Calculated properties

| Crystal | System | Functional | Remark | Result |
|---|---|---|---|---|
| gaseous ScO(OH) | name: hydroxooxoscandium | G0W0@ωB97X-D3(BJ)//ωB97X-D3(BJ) | not checked against measurements | binding energy of occupied level 7 (counted from the highest, with levels of like energy grouped) 38.2 eV |
| gaseous CBrI3 | name: bromotriiodomethane | G0W0@ωB97X-D3(BJ)//ωB97X-D3(BJ) | - | binding energy of occupied level 7 (counted from the highest, with levels of like energy grouped) 14.4 eV; binding energy of occupied level 8 (counted from the highest, with levels of like energy grouped) 18.4 eV |